Simulation summary

formula	case	functional	remark	initial-state O 1s binding-energy shift (relative to its element's mean in the defect-free film) [eV]	initial-state O 1s binding-energy shift (relative to the same atom without the defect) [eV]
amorphous Ga-Zn oxide (Ga:Zn = 1:5)	O atom (bonded to 4 Zn; 3.71 Å from the defect) at interstitial H (charge +1; as a hydroxyl; nearest metals Zn at 2.4 Å, Zn at 2.6 Å, Zn at 3.1 Å, Ga at 3.1 Å and Zn at 3.1 Å)	r2SCAN meta-GGA	not checked against measurements; a learned potential made the glass; without the cell's charged background, about 0.2 eV higher per unit of positive charge; with the core hole its sign may differ	-0.01	0.01
non-crystalline Ga-Zn oxide of metal composition Ga:Zn = 5:1	O atom (bonded to 3 Ga; 2.46 Å from the defect) at an O vacancy holding two H (charge 0; as two H on metals; the missing O was bonded to 3 Ga; nearest metals Ga at 1.7 Å, Ga at 1.9 Å, Ga at 2.3 Å, Ga at 3.3 Å and Ga at 3.4 Å)	r2SCAN meta-GGA	not checked against measurements; a learned potential made the glass; with the core hole its sign may differ	0.39	-0.12
amorphous InGaZnO4 of low density (4.75 g/cm³)	O atom (bonded to 1 In, 1 Ga and 1 Zn; 3.39 Å from the defect) at an O vacancy with one H 4.1 Å away (charge +1; as H on metal; the missing O was bonded to 2 Ga and 1 Zn; the metals nearest to the vacant site are Zn at 2.0 Å, Ga at 2.5 Å, Ga at 3.3 Å, In at 3.6 Å and In at 3.7 Å)	r2SCAN meta-GGA	not checked against measurements; a learned potential made the glass; includes a lasting rearrangement of the glass; without the cell's charged background, about 0.2 eV higher per unit of positive charge; with the core hole its sign may differ	-0.21	-0.36
amorphous In-Ga-Zn oxide (In:Ga:Zn = 3:1:1)	O atom (bonded to 2 In and 2 Ga; to 2 In and 1 Ga without the defect; 3.44 Å from the defect) at an O vacancy with one H 3.9 Å away (charge -1; as H on metal; the missing O was bonded to 2 In and 1 Zn; the metals nearest to the vacant site are Ga at 1.1 Å, Zn at 1.8 Å, Zn at 2.0 Å, In at 3.3 Å and Zn at 3.4 Å)	r2SCAN meta-GGA	not checked against measurements; a learned potential made the glass; it may ionize in a larger cell; metals trap two of the electrons, and in HSE06 such forms are almost never as stable as charge +1; without the cell's charged background, about 0.2 eV higher per unit of positive charge; with the core hole its sign may differ	0.63	0.00
non-crystalline In-Ga oxide of metal composition In:Ga = 2:1	O atom (bonded to 4 In; 2.93 Å from the defect) at interstitial H (charge -1; as H on metal; nearest metals In at 1.8 Å, In at 1.9 Å, In at 2.9 Å, In at 3.0 Å and Ga at 3.7 Å)	r2SCAN meta-GGA	not checked against measurements; a learned potential made the glass; usually not the lowest form at this charge; without the cell's charged background, about 0.2 eV higher per unit of positive charge; with the core hole its sign may differ	-0.10	0.01
non-crystalline In-Ga oxide of metal composition In:Ga = 1:1	O atom (bonded to 1 In and 2 Ga; 3.42 Å from the defect) at an O vacancy (charge 0; the missing O was bonded to 1 In and 2 Ga; nearest metals Ga at 1.5 Å, In at 1.6 Å, Ga at 2.6 Å, Ga at 3.3 Å and In at 3.4 Å)	r2SCAN meta-GGA	not checked against measurements; a learned potential made the glass; with the core hole its sign may differ	-0.20	-0.11
a-In–Ga–Zn–O with cation ratio In:Ga:Zn = 1:3:2	O atom (bonded to 1 In and 3 Zn; 2.81 Å from the defect) at an O vacancy with one H 2.6 Å away (charge -1; as H on metal; the missing O was bonded to 1 Ga and 3 Zn; the metals nearest to the vacant site are Ga at 1.5 Å, Zn at 1.7 Å, Zn at 1.8 Å, Zn at 3.0 Å and Ga at 3.3 Å)	r2SCAN meta-GGA	not checked against measurements; a learned potential made the glass; metals trap two of the electrons, and in HSE06 such forms are almost never as stable as charge +1; without the cell's charged background, about 0.2 eV higher per unit of positive charge; with the core hole its sign may differ	-0.20	-0.07
non-crystalline In-Zn oxide of metal composition In:Zn = 1:1	O atom (bonded to 2 In and 2 Zn; 3.81 Å from the defect) at an O vacancy holding one H (charge +1; as H on metal; the missing O was bonded to 3 In; nearest metals In at 1.9 Å, In at 2.3 Å, In at 2.6 Å, Zn at 3.3 Å and Zn at 3.3 Å)	r2SCAN meta-GGA	not checked against measurements; a learned potential made the glass; includes a lasting rearrangement of the glass; without the cell's charged background, about 0.2 eV higher per unit of positive charge; with the core hole its sign may differ	0.16	-0.03
amorphous In-Ga-Zn oxide (In:Ga:Zn = 1:1:4)	O atom (bonded to 2 In and 2 Zn; 3.14 Å from the defect) at an O vacancy (charge 0; the missing O was bonded to 1 In and 3 Zn; nearest metals Zn at 1.5 Å, Zn at 1.6 Å, Zn at 1.6 Å, In at 2.4 Å and Zn at 3.6 Å)	r2SCAN meta-GGA	not checked against measurements; a learned potential made the glass; with the core hole its sign may differ	-0.12	0.03
a-In–Ga–Zn–O with cation ratio In:Ga:Zn = 3:2:1	O atom (bonded to 2 Ga and 1 Zn; 3.91 Å from the defect) at interstitial H (charge -1; as H on metal; nearest metals Zn at 1.6 Å, In at 1.9 Å, In at 2.8 Å, Ga at 3.1 Å and In at 3.4 Å)	r2SCAN meta-GGA	not checked against measurements; a learned potential made the glass; usually not the lowest form at this charge; includes a lasting rearrangement of the glass; without the cell's charged background, about 0.2 eV higher per unit of positive charge; with the core hole its sign may differ	0.10	-0.18
non-crystalline Ga-Zn oxide of metal composition Ga:Zn = 1:2	O atom (bonded to 4 Zn; to 1 Ga and 3 Zn without the defect; 2.36 Å from the defect) at an O vacancy with one H 3.9 Å away (charge -1; as H on metal; the missing O was bonded to 1 Ga and 3 Zn; the metals nearest to the vacant site are Zn at 1.5 Å, Zn at 1.6 Å, Zn at 1.8 Å, Zn at 2.0 Å and Zn at 3.3 Å)	r2SCAN meta-GGA	not checked against measurements; a learned potential made the glass; metals trap two of the electrons, and in HSE06 such forms are almost never as stable as charge +1; without the cell's charged background, about 0.2 eV higher per unit of positive charge; with the core hole its sign may differ	-0.21	0.07
amorphous In-Zn oxide (In:Zn = 2:1)	O atom (bonded to 3 In; 2.97 Å from the defect) at an O vacancy (charge 0; the missing O was bonded to 3 In and 1 Zn; nearest metals Zn at 1.8 Å, In at 1.8 Å, In at 2.5 Å, In at 2.7 Å and Zn at 3.8 Å)	r2SCAN meta-GGA	not checked against measurements; a learned potential made the glass; with the core hole its sign may differ	-0.55	-0.15
non-crystalline In-Zn oxide of metal composition In:Zn = 1:2	O atom (neighbours Zn at 1.99 Å (which has 5 O), Zn at 2.05 Å (4 O), In at 2.06 Å (4 O), Zn at 2.07 Å (5 O); 2.98 Å from the defect) at an O vacancy holding one H (charge +1; as H on metal; the missing O was bonded to 2 In and 2 Zn; nearest metals Zn at 1.9 Å, In at 2.3 Å, Zn at 2.6 Å, In at 2.7 Å and Zn at 3.1 Å)	r2SCAN meta-GGA	not checked against measurements; a learned potential made the glass; without the cell's charged background, about 0.2 eV higher per unit of positive charge; with the core hole its sign may differ	0.14	0.31
amorphous In-Ga-Zn oxide (In:Ga:Zn = 2:1:3)	O atom (bonded to 1 In and 3 Zn; 3.44 Å from the defect) at an O vacancy (charge 0; the missing O was bonded to 3 In and 1 Zn; nearest metals In at 1.9 Å, Zn at 2.3 Å, In at 2.4 Å, In at 2.5 Å and Zn at 2.8 Å)	r2SCAN meta-GGA	not checked against measurements; a learned potential made the glass; it may ionize in a larger cell; with the core hole its sign may differ	0.47	0.25
amorphous In-Ga-Zn oxide (In:Ga:Zn = 2:1:2)	O atom (bonded to 3 In and 1 Zn; 3.42 Å from the defect) at an O vacancy (charge +2; the missing O was bonded to 2 In and 1 Ga; nearest metals Ga at 2.0 Å, In at 2.2 Å, In at 2.5 Å, Ga at 3.3 Å and Zn at 3.6 Å)	r2SCAN meta-GGA	not checked against measurements; a learned potential made the glass; includes a lasting rearrangement of the glass; without the cell's charged background, about 0.2 eV higher per unit of positive charge; with the core hole its sign may differ	0.43	0.30
amorphous In-Ga-Zn oxide (In:Ga:Zn = 5:1:6)	O atom (bonded to 2 In and 1 Ga; 3.17 Å from the defect) at interstitial H (charge -1; as H on metal; nearest metals Zn at 1.6 Å, Zn at 1.7 Å, In at 3.1 Å, In at 3.4 Å and Zn at 3.4 Å)	r2SCAN meta-GGA	not checked against measurements; a learned potential made the glass; usually not the lowest form at this charge; includes a lasting rearrangement of the glass; without the cell's charged background, about 0.2 eV higher per unit of positive charge; with the core hole its sign may differ	0.01	-0.06
amorphous In-Ga-Zn oxide (In:Ga:Zn = 1:4:1)	O atom (bonded to 1 In and 3 Ga; 3.19 Å from the defect) at interstitial H (charge +1; as a hydroxyl; nearest metals Ga at 2.4 Å, In at 2.8 Å, Ga at 2.8 Å, Ga at 3.0 Å and In at 3.1 Å)	r2SCAN meta-GGA	not checked against measurements; a learned potential made the glass; without the cell's charged background, about 0.2 eV higher per unit of positive charge; with the core hole its sign may differ	0.69	0.19
non-crystalline Ga-Zn oxide of metal composition Ga:Zn = 1:1	O atom (bonded to 2 Ga and 1 Zn; 3.84 Å from the defect) at an O vacancy with one H 3.9 Å away (charge -1; as H on metal; the missing O was bonded to 3 Ga; the metals nearest to the vacant site are Ga at 1.3 Å, Ga at 1.5 Å, Zn at 1.8 Å, Zn at 3.2 Å and Zn at 3.3 Å)	r2SCAN meta-GGA	not checked against measurements; a learned potential made the glass; metals trap two of the electrons; without the cell's charged background, about 0.2 eV higher per unit of positive charge; with the core hole its sign may differ	-0.08	-0.16
amorphous In-Ga-Zn oxide (In:Ga:Zn = 5:1:3)	O atom (bonded to 2 In, 1 Ga and 1 Zn; 2.69 Å from the defect) at an O vacancy with one H 3.8 Å away (charge -1; as H on metal; the missing O was bonded to 1 Ga and 2 Zn; the metals nearest to the vacant site are In at 1.6 Å, In at 1.8 Å, Zn at 1.9 Å, Zn at 3.5 Å and In at 3.6 Å)	r2SCAN meta-GGA	not checked against measurements; a learned potential made the glass; it may ionize in a larger cell; metals trap two of the electrons, and in HSE06 such forms are almost never as stable as charge +1; without the cell's charged background, about 0.2 eV higher per unit of positive charge; with the core hole its sign may differ	0.02	-0.06
a-In–Ga–Zn–O with cation ratio In:Ga:Zn = 4:2:3	O atom (bonded to 2 In, 1 Ga and 1 Zn; 2.54 Å from the defect) at an O vacancy with one H 3.7 Å away (charge -1; as H on metal; the missing O was bonded to 1 In, 1 Ga and 2 Zn; the metals nearest to the vacant site are Zn at 1.6 Å, In at 2.0 Å, In at 2.2 Å, Zn at 2.3 Å and Ga at 3.0 Å)	r2SCAN meta-GGA	not checked against measurements; a learned potential made the glass; it may ionize in a larger cell; metals trap two of the electrons, and in HSE06 such forms are almost never as stable as charge +1; without the cell's charged background, about 0.2 eV higher per unit of positive charge; with the core hole its sign may differ	0.23	0.32
a-In–Ga–Zn–O with cation ratio In:Ga:Zn = 4:1:1	O atom (bonded to 4 In; 3.06 Å from the defect) at an O vacancy holding one H (charge -1; as H on metal; the missing O was bonded to 4 In; nearest metals In at 1.6 Å, In at 2.0 Å, In at 2.3 Å, In at 2.7 Å and In at 3.8 Å)	r2SCAN meta-GGA	not checked against measurements; a learned potential made the glass; it may ionize in a larger cell; metals trap two of the electrons, and in HSE06 such forms are almost never as stable as charge +1; without the cell's charged background, about 0.2 eV higher per unit of positive charge; with the core hole its sign may differ	0.06	-0.17
non-crystalline In-Ga oxide of metal composition In:Ga = 1:5	O atom (bonded to 1 In and 2 Ga; 3.79 Å from the defect) at an O vacancy (charge 0; the missing O was bonded to 1 In and 2 Ga; nearest metals In at 1.4 Å, Ga at 1.5 Å, Ga at 2.5 Å, In at 3.4 Å and Ga at 3.6 Å)	r2SCAN meta-GGA	not checked against measurements; a learned potential made the glass; with the core hole its sign may differ	-0.43	-0.09
a-In–Ga–Zn–O with cation ratio In:Ga:Zn = 1:1:2	O atom (bonded to 1 In, 1 Ga and 2 Zn; 2.91 Å from the defect) at an O vacancy holding one H (charge +1; as H on metal; the missing O was bonded to 2 Ga and 1 Zn; nearest metals Ga at 1.7 Å, Zn at 2.1 Å, Ga at 2.4 Å, Zn at 3.5 Å and Zn at 3.6 Å)	r2SCAN meta-GGA	not checked against measurements; a learned potential made the glass; without the cell's charged background, about 0.2 eV higher per unit of positive charge; with the core hole its sign may differ	0.32	0.09
non-crystalline In-Ga oxide of metal composition In:Ga = 1:2	O atom (bonded to 1 In and 2 Ga; 2.80 Å from the defect) at an O vacancy (charge 0; the missing O was bonded to 2 In and 1 Ga; nearest metals Ga at 1.5 Å, In at 1.8 Å, In at 2.3 Å, Ga at 3.4 Å and Ga at 3.4 Å)	r2SCAN meta-GGA	not checked against measurements; a learned potential made the glass; with the core hole its sign may differ	0.41	0.06